HSE gives a titanium-for-hafnium substitution paired with a silicon-for-hafnium substitution in monoclinic hafnium dioxide (P21/c) (ground-state structure at each charge state q) (remark: its two charges lie on unlike sites or axes; not checked against measurements) a transition level above valence band (0/-1) of 3.67 eV, a pressure coefficient of the transition level's height above the valence band (0/-1) of 26 meV/GPa and a pressure coefficient of the transition level's depth below the conduction band (0/-1) of -25 meV/GPa.